First-principles data

compound	space group	system	functional	computed E<sub>g</sub>^dir [eV]
Ga<sub>5</sub>Al<sub>3</sub>Te<sub>3</sub>Se<sub>5</sub>	P3m1	at 2 GPa	evGW0@r2SCAN	1.874
Pb<sub>2</sub>Mg<sub>2</sub>S<sub>3</sub>Se	R3m	-	HSE	1.836